gas-phase protolysis MoH2Cp2 + CH3CH(CH3)OH → MoH(CH3CH(CH3)O)Cp2 + H2; PW6B95-D3(BJ)//ωB97X-D3(BJ) (remark: the same calculation in ωB97M-V missed its lab check on transition metals' reaction enthalpies); molar reaction enthalpy ΔrH at T = 298 K: 23.2 kJ mol⁻¹